Simulation summary

When hexagonal Ba$_{2}$Sr$_{3}$Al$_{5}$Sn in P$\bar{6}$m2, hexagonal is calculated with DFT-LDA, the density of states within about 0.4 eV of the Fermi level is 0.422 states/eV per atom.
We ran HSEsol on monoclinic Zn$_{2}$Ga$_{2}$N$_{2}$SO in Pm, monoclinic and found that its calculated band gap is 1.4 eV.
We ran r2SCAN meta-GGA on orthorhombic HfRuSi in Pnma, orthorhombic and found that its lattice constant a is 6.406 Å, its lattice constant b is 4.060 Å, its lattice constant c is 7.267 Å, its density is 10.81 g/cm³, its mean distance to the nearest neighbour is 2.551 Å and its shortest distance between two atoms is 2.424 Å.
We ran vdW-DF2 on a $\mathrm{Ga_{Pt}}$ center (next to 6 S) in trigonal Sn$_{2}$Pt$_{2}$S$_{5}$Se$_{3}$ in P3m1, trigonal (1-in-6 replacement) and found that its calculated gap between filled and empty levels is 0.000 eV.
When tetragonal MgCe$_{2}$Si$_{2}$ in P4/mbm, tetragonal is calculated with r2SCAN meta-GGA (remark: doubtful: the average over energy may be far from the value at the Fermi level itself, and can even change the other way), the spin polarisation near the Fermi level is 71.90 %.
When a neutral $\mathrm{Ba_{i}}$ center in tetragonal Ba$_{2}$Au$_{3}$Sn$_{4}$Bi in P$\bar{4}$m2, tetragonal (30 atoms per supercell, pure elements as reference) is calculated with HSE06 hybrid DFT (remark: doubtful: it includes the strain energy of another functional's geometry), the formation energy is 1.0 eV.
We ran HSE06+D3 on a freestanding sheet of monoclinic RhPoBr in C2/m, monoclinic (N = 3 layers) and found that its electron affinity is 3.9 eV.
When orthorhombic AgCuIn$_{2}$Bi$_{2}$(110) surface in F222, orthorhombic (7.2 Å thin film) is calculated with r²SCAN+SOC (remark: doubtful: it includes the strain energy of another functional's geometry), the surface energy is 0.3 J/m².
When orthorhombic InGaAs$_{2}$ in Cmmm, orthorhombic is calculated with evGW0@r²SCAN, the calculated band gap is 0.7 eV. As measured, Ga0.5In0.5As (alloy, F-43m) has a band gap of 0.81 eV.
When rhombohedral Pd$_{2}$Ni$_{2}$Zn$_{3}$(10$\bar{1}$1) surface in R$\bar{3}$m, rhombohedral (10.5 Å thin film) is calculated with HSE06 hybrid DFT (remark: doubtful: it includes the strain energy of another functional's geometry), the surface energy is 1.4 J/m².
We ran DFT-LDA on a $\mathrm{P_{S}}$ center (site 6 of 6) in triclinic Cd$_{4}$Hg$_{3}$S$_{6}$Se in P1, triclinic (1-in-12 replacement) (remark: doubtful: it includes the strain energy of another functional's geometry) and found that its substitution energy is 1.9 eV.
When orthorhombic ZnAlGaSe$_{4}$ in Imma, orthorhombic is calculated with HSE06 hybrid DFT, the volume is 22 Å³ per atom.
When tetragonal WRh$_{3}$Al$_{2}$ in P4/mmm, tetragonal is calculated with r2SCAN meta-GGA, the lattice constant a is 2.866 Å, the lattice constant c is 9.959 Å, the density is 11.09 g/cm³, the mean distance to the nearest neighbour is 2.588 Å and the mean distance from W to its 12 nearest neighbours is 2.792 Å.
When the (001) surface of BaAsF in Cmcm (4.3 Å film) is calculated with r²SCAN+SOC (remark: doubtful: it includes the strain energy of another functional's geometry), the surface energy is 0.5 J/m².
When rhombohedral KBiSeTe(11$\bar{2}$0) surface in R3m, rhombohedral (6.6 Å thin film) is calculated with r2SCAN meta-GGA, the surface energy is 0.4 J/m².
We ran DFT (PBEsol) on monoclinic V$_{7}$Mo$_{2}$ in C2/m, monoclinic and found that its lowest optical phonon at the zone centre (negative if imaginary) is 83.23 cm⁻¹.
We ran r2SCAN meta-GGA on a neutral $\mathrm{Mn_{Ga}}$ center in tetragonal MnGaSi in I4/mmm, tetragonal (calculated in a cell of 30 atoms) and found that its mean outward shift of the defect site's first shell of neighbours is -0.011 Å and its largest shift of a host atom is 0.078 Å.
When a $\mathrm{Po_{Te}}$ center in a sheet of TeSe$_{2}$ (1-in-12 replacement) is calculated with HSE06 hybrid DFT, the mean distance from the doped site to its 4 nearest neighbours is 2.886 Å.
When Fe2Pt3Al in Cmmm is calculated with EAM (force field), the bulk modulus is 209 GPa.
When orthorhombic TlFeBr$_{4}$(001) surface in Pnna, orthorhombic (15.2 Å thin film) is calculated with HISS (remark: not the ground state), the ionization potential is 8.2 eV.
We ran HSE06 hybrid DFT on a thin (0001)-oriented layer of Mg$_{4}$PdZn$_{2}$ (thickness: approx. 7 Å, indexing: ordered cell) (remark: doubtful) and found that its work function is 3.4 eV.
We ran DFT (PBEsol) on a $\mathrm{Al_{In}}$ center (site 4 of 4) in monoclinic ScIn$_{4}$N$_{5}$ in Cm, monoclinic (1-in-12 replacement) and found that its calculated widest gap near the Fermi level is 0.702 eV and its calculated gap between filled and empty levels is 0.702 eV.
When rhombohedral Mg$_{2}$HgZn$_{2}$Se$_{5}$(11$\bar{2}$0) surface in R3m, rhombohedral (6.2 Å thin film) is calculated with r²SCAN+SOC (remark: doubtful: it includes the strain energy of another functional's geometry), the surface energy is 0.4 J/m².
We ran BLYP on tetragonal La$_{4}$InTe$_{3}$(100) surface in I4/mmm, tetragonal (6.4 Å thin film) (remark: doubtful: it includes the strain energy of another functional's geometry) and found that its surface energy is 0.3 J/m².